DFT results

We ran HSE06 hybrid DFT on Zn2PBr (P3m1) and found that its computed direct gap E_g,dir is 0.759 eV. We ran DFT (PBEsol) on a neutral C interstitial in CoNi3Si8 (Pmmm) (24-atom cell) and found that its largest displacement of a host atom is 0.554 Å. When a neutral N monovacancy (site 2 of 4) in Ge3Si3N8 (C2, monoclinic) (28-atom supercell, elemental reference states) is calculated with PET-OMat-S (machine-learned potential), the formation energy is 2.9 eV. When a (100)-oriented matlockite PbFCl surface (P4/nmm, tetragonal) (d_slab = 6.0 Å) is calculated with SevenNet-0 (machine-learned potential), the surface energy per unit area is 0.3 J m⁻². We ran PW91 on a sheet of NbSnS2Se2 (Cm, monoclinic) (1-layer) (remark: doubtful: it includes the strain energy of another functional's geometry) and found that its formation energy is -0.6 eV per atom. When a neutral Fe-on-Co antisite in CoFe (P2_1/m, monoclinic) (32 atoms/cell) is calculated with DFT (PBEsol), the mean density of states in a window of roughly ±0.4 eV centred on E_F is 0.930 states/eV per atom, the degree of spin polarisation around E_F is -50.29 %, the net μ_spin per cell is 69.25 μ_B and the maximum local spin moment is 2.556 μ_B. When HfTiSi4 (Amm2, orthorhombic) is calculated with DFT (PBEsol), the atomic volume is 15 Å³ per atom. When a (100)-oriented Al2B3N5 surface (C2, monoclinic) (d_slab = 12.5 Å) is calculated with DFT (PBEsol), the surface energy per unit area is 2.5 J m⁻². We ran optB86b-vdW on a (100)-oriented Sc4AlN5 surface (C2/m, monoclinic) (d_slab = 9.0 Å) and found that its vacuum work function is 3.6 eV. We ran rSCAN on a neutral Li interstitial in KNbO3 (Amm2) (30-atom cell, from the pure elements) (remark: doubtful: it includes the strain energy of another functional's geometry) and found that its formation energy is -0.5 eV. When a sheet of InOBr (Pmmn, orthorhombic) (2-layer-thick film) is calculated with rev-vdW-DF2, the electron affinity is 5.3 eV. When SiC (hexagonal, P63mc) is measured, the mean surface energy is 3 J/m². When the (11-20) surface of SiC (R3m) (7.7 Å film) is calculated with non-SCC DFTB (tight binding), the surface energy per unit area is 2.5 J m⁻². When a N-for-O substitution in rutile GeO2 (P4_2/mnm, tetragonal) (substituted fraction x = 1/16) is calculated with DFT (PBE) (remark: doubtful), the maximum local spin moment is 0.625 μ_B. When a Cu-for-Mg substitution in CdMg2O3 (I-4m2, tetragonal) (25% Cu substitution) is calculated with DFT (PBE), the lattice constant a is 3.494 Å, the c lattice constant is 13.29 Å, the average distance from the dopant site to its 4 nearest neighbors is 2.008 Å and the change in cell volume per atom is -1.073 %. When CoSi2 (Fm-3m) is measured, the work function is 4.4 eV. When a (111)-oriented CaF2-type CoSi2 surface (d_slab = 15.5 Å) is calculated with vdW-DF, the vacuum work function is 5.1 eV. When a neutral Zn monovacancy in Cu7Zn (P2/m, monoclinic) (32 atoms/cell) is calculated with r²SCAN+rVV10, the mean density of states in a window of roughly ±0.4 eV centred on E_F is 0.298 states/eV per atom.